Simulation summary

According to r2SCAN+rVV10, multilayer WSe₂ with 5 layers in AbA-BaB-AbA-BaB-AbA registry (stacking sequence read from the bottom up, capital letters denote anions) (remark: not checked against measurements) has a valence band edge Ev at the zone centre relative to the vacuum above the top surface of -5.071 eV, a fraction of the VBM probability density in layer 1 from the bottom of 5 %, a fraction of the VBM probability density in layer 2 from the bottom of 26 %, a fraction of the VBM probability density in layer 3 from the bottom of 38 %, a fraction of the VBM probability density in layer 4 from the bottom of 26 % and a fraction of the VBM probability density in layer 5 from the bottom of 5 %.